Within PW6B95-D3(BJ)//ωB97X-D3(BJ), the gas-phase insertion Si(CH3)3(N(CH3)2) + SiCl2 → CH3N(CH3)Si(CH3)2SiCl2CH3 (remark: the same calculation in ωB97M-V missed its lab check on activation energies) is found to have an activation enthalpy at 298 K (from separated reactants, singlet path) of 72.2 kJ/mol.

the gas-phase reaction TeH(NCO) → Te + HNCO was studied in CCSD(T)//PBE0-D3(BJ) (remark: not checked against measurements; the products need a change of spin), where its activation enthalpy at 298 K (one step) equals 166.8 kJ/mol.

Within optB88-vdW//PBE0-D3(BJ), the gas-phase reaction Al(C2H5)2(CH3O) → AlH(C2H5)2 + HCHO (remark: the same calculation in ωB97M-V missed its lab check on main-group barriers; the saddle lies below the separated products) is found to have an activation enthalpy at 298 K (one step) of 168.4 kJ/mol.

Within CCSD(T)//PBE0-D3(BJ), the gas-phase reaction TaBr5 + H2O → TaBr4(OH) + HBr (remark: not checked against measurements; the barrier from the reactants' complex may be much higher) is found to have an activation enthalpy at 298 K (one step, from separated reactants) of 10.8 kJ/mol.

Within rev-vdW-DF2//PBE0-D3(BJ), the gas-phase reaction Hdmap → CH3CHCHN(CH3)CH3 + H2O (Hdmap: 1-dimethylamino-2-propanol) (remark: the same calculation in ωB97M-V missed its lab check on main-group barriers) is found to have an activation enthalpy at 298 K (one step) of 240.9 kJ/mol.

Within ωB97M-V//ωB97X-D3(BJ), the gas-phase ligand exchange AlF3 + SiH2Cl2 → AlClF2 + SiH2ClF (remark: not checked against measurements) is found to have an activation enthalpy at 298 K (from separated reactants, singlet path) of -20.2 kJ/mol.

the gas-phase reaction Si(CH3)3(NHSi(CH3)3) + cyclo[OSiH2OSiH2OSiH2] → Si(CH3)3(NHSiH2OSiH2OSiH2OSi(CH3)3) (second reactant: a molecular model of a siloxane ring of three Si; surface modeled: silica) was studied in ωB97M-V//ωB97X-D3(BJ) (remark: not checked against measurements), where its activation enthalpy at 298 K (from separated reactants, singlet path) equals 99.6 kJ/mol.

the gas-phase reaction AlH2(MeCp) → AlH + cyclo[C(CH3)CHCH2CHCH] was studied in rev-vdW-DF2//PBE0-D3(BJ) (remark: the same calculation in ωB97M-V missed its lab check on main-group barriers; the saddle lies below the separated products; a bond opens before this saddle, over an unknown barrier), where its activation enthalpy at 298 K (one step) equals 182.7 kJ/mol.

Within PW6B95-D3(BJ)//ωB97X-D3(BJ), the gas-phase protolysis SiBr4 + HI → SiBr3I + HBr (remark: the same calculation in ωB97M-V missed its lab check on activation energies) is found to have an activation enthalpy at 298 K (from separated reactants, singlet path) of 161.5 kJ/mol.

Within r²SCAN-D4//ωB97X-D3(BJ), the gas-phase reaction HfCl4 + cyclo[OSiH2OSiH2OSiH2OSiH2] → Hf(OSiH2OSiH2OSiH2OSiH2Cl)Cl3 (second reactant: a molecular model of a siloxane ring of four Si; surface modeled: silica) (remark: not checked against measurements; another of the model's groups binds in the highest saddle, which may lie too low) is found to have an activation enthalpy at 298 K (from separated reactants, singlet path) of 35.7 kJ/mol.

the oxidative addition RhCl(CO)2(g) + Si2H6(g) → Rh(SiH3)2Cl(CO)2(g) was studied in PBE0-D3(BJ)//ωB97X-D3(BJ) (remark: the same calculation in ωB97M-V missed its lab check on activation energies), where its activation enthalpy at 298 K (from separated reactants, singlet path) equals -78.2 kJ/mol.

Within ωB97M(2)//PBE0-D3(BJ), the gas-phase reaction Si(NMe2)3(NEt2) → SiH(NMe2)3 + EtN=CHMe (remark: not checked against measurements) is found to have an activation enthalpy at 298 K (one step) of 309.1 kJ/mol.